Q: What does r²SCAN give for Al₂Ni₂La (No. 164)?
A: The calculated band gap is 0.00 eV.

Task: estimate the r2SCAN+D4 result for H₆Si₂O (No. 36).
Answer: calculated band gap 5.30 eV

Q: What does r²SCAN give for Ir₂BaKGe₆ (No. 38)?
A: The calculated band gap is 0.00 eV.

Q: What does r²SCAN give for InAg₂Sm (No. 225)?
A: The density is 9.20 g/cm³, the energy above competing phases is -30 meV/atom and the states at Fermi level is 0.33 per eV per atom.